Zn2Au2Sr (P4/nmm) / DFT (PBEsol) / formation energy: -0.48 eV/atom